BaZn3Ga(100) surface [I4mm, tetragonal], 9.0 Å thin film by PBEsol => surface formation energy 0.82 J m⁻²